First-principles data

r2SCAN ΔSCF on r2SCAN+rVV10 geometries run on α-cristobalite SiO2(101) with 4.9 single silanols per nm², Hf atom (in Cl3H2HfO2Y; bonded to O and 3 Cl) of the adsorbed product of the step Y-O-H* + HfCl4 → Y-O-HfCl3* + HCl (earlier: YCp3 binds at O-H and loses Cp as CpH, then H2O replaces the grafted group's Cp with OH, releasing CpH (twice)), coverage 0.61 per nm² (remark: its lab check passed, but had no case like this; one OH had gained or lost an atom beforehand, which the equation doesn't show; its calibration, in a metal, may not carry over; the product may have lower forms; less sure for a transition metal in a compound) finished: BE(Hf 4f7/2) relative to E_vac of the surface prior to adsorption (single-line experimental calibration) = 22.87 eV
PBEsol ΔSCF on r2SCAN+rVV10 geometries run on bare monoclinic HfO2(-111), surface Hf atom (bonded to 6 O, and to Cl of the adsorbate; 1.4 Å below the adsorbate-free surface's top heavy atom; one of 4 alike) beside intact adsorbed ZrCl4, coverage 0.76 per nm² (remark: its lab check passed, but had no case like this; partly dissociated, with a bond stretched by over 18%; its calibration, in a metal, may not carry over; less sure for a transition metal in a compound) finished: BE(Hf 4f7/2) relative to E_vac of the surface prior to adsorption (single-line experimental calibration) = 21.25 eV
PBEsol ΔSCF on r2SCAN+rVV10 geometries run on Si(100)-(2×1), with one Cl on each dimer atom, Hf atom (in HfI3; bonded to 3 I, and to Cl of the surface) of reacted HfI4 (split into ClHfI3 (with Cl from the slab, with no bond to the surface) and I (on Si)), coverage 0.85 per nm² (remark: its lab check passed, but had no case like this; its calibration, in a metal, may not carry over; other products may be lower; less sure for a transition metal in a compound) finished: BE(Hf 4f7/2) relative to E_vac of the surface prior to adsorption (single-line experimental calibration) = 22.17 eV
PBEsol ΔSCF on r2SCAN+rVV10 geometries run on Mo(110)-(2×1)-O (θ = 1/2, 3-fold hollow sites), Hf atom (bonded to 4 Br, and to 2 O of the surface) of intact adsorbed HfBr4, coverage 0.89 per nm² (remark: its lab check passed, but had no case like this; partly dissociated, with a bond stretched by over 18%; its calibration, in a metal, may not carry over; less sure for a transition metal in a compound) finished: Fermi-referenced Hf 4f7/2 XPS binding energy calibrated to a single measured peak = 16.05 eV
PBEsol ΔSCF on r2SCAN+rVV10 geometries run on (0001)-oriented β-Si3N4 with surface concentrations of 6.0 × 10¹⁴ NH2/cm² and 6.0 × 10¹⁴ NH/cm², Hf atom (in C4H14HfN3; bonded to 3 N, and to 2 N of the surface) of the adsorbed product of the step N-Hf(NMe2)3* + NH3 → N-Hf(NH2)(NMe2)2* + HNMe2 (earlier: Hf(NMe2)4 binds at N-H and loses NMe2 as HNMe2), coverage 0.67 per nm² (remark: its lab check passed, but had no case like this; its calibration, in a metal, may not carry over; the product may have lower forms; less sure for a transition metal in a compound) finished: BE(Hf 4f7/2) relative to E_vac of the surface prior to adsorption (single-line experimental calibration) = 18.76 eV
PBEsol ΔSCF on r2SCAN+rVV10 geometries run on clean anatase TiO2(101), Hf atom (in Cl2Hf; bonded to 2 Cl, and to 4 O of the surface) of the adsorbed product of the step HfCl3* → HfCl2* + Cl* (earlier: HfCl4 dissociates at its bond to Cl), coverage 0.86 per nm² (remark: its lab check passed, but had no case like this; its calibration, in a metal, may not carry over; the product may have lower forms; less sure for a transition metal in a compound) finished: BE(Hf 4f7/2) relative to E_vac of the surface prior to adsorption (single-line experimental calibration) = 21.86 eV
PBEsol ΔSCF on r2SCAN+rVV10 geometries run on zinc-blende ZnS(110), with one H2S for each top Zn, a third of them split into SH and H, Hf atom (in C6H18HfN3; bonded to 3 N, and to 2 S of the surface) of the adsorbed product of the step S-H* + Hf(NMe2)4 → S-Hf(NMe2)3* + HNMe2, coverage 0.82 per nm² (remark: its lab check passed, but had no case like this; the surface is metastable, as it has a lower form; its calibration, in a metal, may not carry over; the product may have lower forms; less sure for a transition metal in a compound) finished: BE(Hf 4f7/2) relative to E_vac of the surface prior to adsorption (single-line experimental calibration) = 19.72 eV